Calculations on a nearest-neighbor C_Si–C_O pair in alpha-quartz SiO2 (charge +2, C1 symmetry, local vibrational mode: the 2nd highest of 4, mainly a stretch of O-C) with r²SCAN yield a share of the mode's kinetic energy (on the other of the defect's two C) of 0.56, a share of the mode's kinetic energy (on an O 1.25 Å from the defect's C) of 0.40 and an angle of the motion from the c axis (for the other of the defect's two C) of 58 degrees.
With r²SCAN, we obtain for a nearest-neighbor H_i–Na_Cu pair in cuprite (Cu2O) (charge 0, C1 but nearly Cs symmetry, local vibrational mode: the 2nd highest of 3) a share of the mode's kinetic energy (on the defect's H) of 0.95 and an angle of the motion from a ⟨110⟩ direction (for the defect's H) of 17 degrees.
With r²SCAN, we obtain for a nearest-neighbor H_i–C_O pair in HfO2 [#29] (charge -1, at a 4-fold site of O, C1 symmetry, local vibrational mode: the highest of 3, mainly a stretch of C-H) a share of the mode's kinetic energy (on the defect's H) of 0.92 and a share of the mode's kinetic energy (on the defect's C) of 0.08.
With r²SCAN, we obtain for C_i in 4H-SiC (4H polytype, charge +2, Cs symmetry, local vibrational mode: the 2nd highest of 2, an asymmetric Si-C-Si stretch, in a phonon gap) a share of the mode's kinetic energy (on the defect's C) of 0.42, a share of the mode's kinetic energy (on a Si 1.87 Å from the defect's C) of 0.14, a share of the mode's kinetic energy (on a Si 1.89 Å from the defect's C) of 0.08, a share of the mode's kinetic energy (on a nearby C) of 0.06 and an angle of the motion from the c axis (for the defect's C) of 36 degrees.
With r²SCAN, we obtain for a nearest-neighbor H_i–Si_Ga pair in hexagonal GaN (charge 0, Cs symmetry, local vibrational mode: the 5th highest of 11) (remark: may lie within the host's longitudinal optical band) a share of the mode's kinetic energy (on an N 1.82 Å from the defect's Si, the highest in share of 3 such) of 0.27, a share of the mode's kinetic energy (on the defect's Si) of 0.20, a share of the mode's kinetic energy (on an N 1.82 Å from the defect's Si, the 2nd highest in share of 3 such) of 0.14, a share of the mode's kinetic energy (on an N 1.82 Å from the defect's Si, the 3rd highest in share of 3 such) of 0.04 and an angle of the motion from the c axis (for the defect's Si) of 46 degrees.
Calculations on a nearest-neighbor O_i–C_i pair in diamond cubic Si (charge 0, Cs symmetry, local vibrational mode: the 3rd highest of 5) with r²SCAN yield a share of the mode's kinetic energy (on the defect's O) of 0.82, a share of the mode's kinetic energy (on a Si 1.75 Å from the defect's O) of 0.10, a share of the mode's kinetic energy (on a Si 1.78 Å from the defect's C) of 0.05 and an angle of the motion from a ⟨111⟩ direction (for the defect's O) of 4 degrees.
With r²SCAN, we obtain for a nearest-neighbor C_O–C_O pair in beta-Ga2O3 (charge -2, at a 3-fold site of O, Ci but nearly C2h symmetry, local vibrational mode: the 2nd highest of 3, shared by the defect's C and C) (remark: may lie within the host's longitudinal optical band) a share of the mode's kinetic energy (on one of the defect's two C) of 0.46 and a share of the mode's kinetic energy (on the other of the defect's two C) of 0.46.
With r²SCAN, we obtain for N_i in alpha-Al2O3 (charge 0, C1 symmetry, local vibrational mode: the only one found about its light atoms, mainly a stretch of O-N) a share of the mode's kinetic energy (on the defect's N) of 0.50, a share of the mode's kinetic energy (on an O 1.33 Å from the defect's N) of 0.49 and an angle of the motion from the c axis (for the defect's N) of 73 degrees.
Calculations on a vacancy of Si next to interstitial H in beta-Si3N4 [P63/m] (charge -3, Cs symmetry, local vibrational mode: the 2nd highest of 2 found about its light atoms, a bend or wag of H across its bond to N) with r²SCAN yield a share of the mode's kinetic energy (on the defect's H) of 0.54, a share of the mode's kinetic energy (on an N 1.03 Å from the defect's H) of 0.34 and an angle of the motion from the c axis (for the defect's H) of 90 degrees.
Calculations on a nearest-neighbor H_i–C_O pair in ordered Hf0.5Zr0.5O2 [#7] (polar orthorhombic phase, Hf and Zr in alternate (001) planes, charge +3, at a 3-fold site of O, C1 symmetry, local vibrational mode: the 2nd highest of 5, a bend or wag of H across its bond to C) with r²SCAN (remark: the structure may be metastable in r2SCAN) yield a share of the mode's kinetic energy (on the defect's H) of 0.94, a share of the mode's kinetic energy (on the defect's C) of 0.02 and a share of the mode's kinetic energy (on an O 1.46 Å from the defect's C) of 0.02.
With r²SCAN, we obtain for a nearest-neighbor H_i–F_i pair in diamond-cubic Ge (at the measured lattice, charge 0, C3v symmetry, local vibrational mode: the 3rd highest of 3, a bend or wag of H across its bonds to Ge and Ge, 2-fold degenerate) (remark: the structure may be metastable in r2SCAN) a share of the mode's kinetic energy (on the defect's H) of 0.91.
Calculations on C_O in m-ZrO2 (charge -2, at a 4-fold site of O, C1 symmetry, local vibrational mode: the only one) with r²SCAN (remark: may lie within the host's longitudinal optical band) yield a share of the mode's kinetic energy (on the defect's C) of 0.72.
With r²SCAN, we obtain for interstitial H in CuAu-I ordered InGaAs2 [P-4m2] (In and Ga in alternate (001) planes (the real alloy is mostly random), charge +1, Cs symmetry, local vibrational mode: the 3rd highest of 3, a bend or wag of H across its bond to As) (remark: less sure, as it changed much in a smaller cell) a share of the mode's kinetic energy (on the defect's H) of 0.94, a share of the mode's kinetic energy (on an As 1.54 Å from the defect's H) of 0.03 and an angle of the motion from the c axis (for the defect's H) of 90 degrees.
With r²SCAN, we obtain for a nearest-neighbor H_i–Be_In pair in cubic InP [#216] (charge 0, C3v symmetry, local vibrational mode: the 3rd highest of 7 found about its light atoms, a bend or wag of H across its bond to P, 2-fold degenerate) (remark: further local modes may be missing) a share of the mode's kinetic energy (on the defect's H) of 0.80, a share of the mode's kinetic energy (on a P 1.42 Å from the defect's H) of 0.09 and a share of the mode's kinetic energy (on the defect's Be) of 0.07.